When Ni(EtCp)2 adsorbed on Ni/Si-terminated NiSi(111) precovered with 2.6 H per nm² (1.54 nm² cell) is calculated with r2SCAN+rVV10//rev-vdW-DF2 (remark: the same calculation in rev-vdW-DF2 missed its lab check on clean surfaces), the adsorption energy (negative if bound) is -1.62 eV and the change in adsorption energy from the clean surface (positive if weaker) is 0.41 eV.

When AlH3(N(CH3)3) adsorbed on Ir(111) precovered with 1.9 hfac per nm² (1.61 nm² cell, hfac: hexafluoroacetylacetonate) is calculated with RPBE//rev-vdW-DF2 (remark: the same calculation in rev-vdW-DF2 missed its lab check on clean surfaces; it may split as it lands), the adsorption energy (negative if bound) is -3.08 eV.

We ran optB88-vdW//rev-vdW-DF2 on atomic Cl adsorbed on Al/Co-terminated CoAl(110) precovered with 6.6 CH3 per nm² (0.91 nm² cell) (remark: the same calculation in rev-vdW-DF2 missed its lab check on clean surfaces) and found that its adsorption energy (negative if bound) is -3.18 eV and its change in adsorption energy from the clean surface (positive if weaker) is 0.57 eV.

We ran RPBE//rev-vdW-DF2 on Ru(acac)2(CO)2 adsorbed on Ru(0001) precovered with 15.7 Zn per nm² (1.59 nm² cell, acac: acetylacetonate) (remark: the same calculation in rev-vdW-DF2 missed its lab check on clean surfaces) and found that its adsorption energy (negative if bound) is 0.30 eV.

When NF₃ on a (2×1)-O overlayer at threefold hollows on W(110), θ_O = 1/2 ML (coverage 0.88 per nm², intact) is calculated with r2SCAN+rVV10 (remark: not checked against measurements; at best metastable, as a reacted form is lower in r2SCAN+rVV10), the adsorption energy (negative if bound) is -0.29 eV.

We ran ωB97M-V//r2SCAN+rVV10 on acetylacetone (enol) adsorbed on amorphous Ta2O5 with 4.7 OH per nm² (coverage 0.79 per nm², intact) (remark: not checked against measurements; one small patch, and a learned potential made the glass; the surface is metastable, as it has a lower form) and found that its adsorption energy (negative if bound) is -1.45 eV.

When cyclohexa-1,3-diene on Rh(111) bearing 3.0 preadsorbed PF₃ per square nanometre (1.01 nm² cell, chd: 1,3-cyclohexadiene) is calculated with RPBE//rev-vdW-DF2 (remark: the same calculation in rev-vdW-DF2 missed its lab check on clean surfaces), the adsorption energy (negative if bound) is -0.08 eV and the change in adsorption energy from the clean surface (positive if weaker) is 0.62 eV.

We ran r2SCAN+rVV10 on W(CO)₆/fluorinated rutile-SnO₂(110) (F_t 4.7 nm⁻², F_br 4.7 nm⁻²) (coverage 0.78 per nm², intact) (remark: not checked against measurements; the gap nearly closes, so it's sensitive to the cell and method; depends on the slab's thickness) and found that its adsorption energy (negative if bound) is -0.74 eV.

We ran optB88-vdW//rev-vdW-DF2 on SiH₃CH₃ on the Si-terminated TiSi₂(111) slab (Strukturbericht C54, initial Br adatom density 8.8 per nm²) (1.36 nm² cell) (remark: the same calculation in rev-vdW-DF2 missed its lab check on clean surfaces; the surface itself rearranges; an adsorbed state may be short-lived; the layer has a lower arrangement that the search missed; the search may have missed a lower arrangement of the layer; may include a further rebuilding of the surface; the layer is metastable) and found that its adsorption energy (negative if bound) is -0.36 eV.

When SiCl₄/RhSi(011) (MnP-type, b < a < c setting, Si-terminated) with 12.6 Si/nm² preadsorbed (1.58 nm² cell) is calculated with rev-vdW-DF2 (remark: this method missed its lab check on clean surfaces; the search may have missed a lower arrangement of the layer), the adsorption energy (negative if bound) is -0.45 eV and the change in adsorption energy from the clean surface (positive if weaker) is -0.01 eV.

We ran RPBE-D3//r2SCAN+rVV10 on Hf(NMe2)4 adsorbed on hydroxylated monoclinic ZrO2(001), with 7.5 bridging OH per nm² (coverage 0.93 per nm², intact) (remark: not checked against measurements; at best metastable, as a reacted form is lower in r2SCAN+rVV10) and found that its adsorption energy (negative if bound) is -1.55 eV.

When SiH₃CH₃ on Si-terminated tetragonal MoSi₂(112) in the presence of preadsorbed molybdenum (19.4 × 10¹⁴ atoms/cm²) (1.24 nm² cell) is calculated with RPBE//rev-vdW-DF2 (remark: the same calculation in rev-vdW-DF2 missed its lab check on clean surfaces; an adsorbed state may be short-lived; it may split as it lands), the adsorption energy (negative if bound) is -1.49 eV.

When SiH₄(ads) on NbSi₂(10-12) with Si termination and a precoverage of 13.7 Si/nm² (1.53 nm² cell) is calculated with rev-vdW-DF2 (remark: this method missed its lab check on clean surfaces; the layer has a lower arrangement that the search missed), the adsorption energy (negative if bound) is -0.29 eV.

When CH₃ on Si-terminated tetragonal WSi₂(112) with 14.5 preadsorbed Si atoms/nm² (1.24 nm² cell) is calculated with optB88-vdW//rev-vdW-DF2 (remark: the same calculation in rev-vdW-DF2 missed its lab check on clean surfaces; the surface itself rearranges; an adsorbed state may be short-lived; the search may have missed a lower arrangement of the layer), the adsorption energy (negative if bound) is -3.38 eV and the change in adsorption energy from the clean surface (positive if weaker) is -0.51 eV.

We ran RPBE//rev-vdW-DF2 on Si3H8 adsorbed on Ru/Si-terminated CsCl-type RuSi(110) precovered with 2.1 tmm per nm² (0.97 nm² cell, tmm: trimethylenemethane) (remark: the same calculation in rev-vdW-DF2 missed its lab check on clean surfaces; an adsorbate has partly split; it may split as it lands) and found that its adsorption energy (negative if bound) is -1.58 eV and its change in adsorption energy from the clean surface (positive if weaker) is 0.78 eV.

We ran ωB97M-V//r2SCAN+rVV10 on hexafluorobutadiene adsorbed on α-cristobalite SiO2(101) with 4.9 F per nm² (coverage 0.61 per nm², intact) (remark: not checked against measurements) and found that its adsorption energy (negative if bound) is -0.46 eV.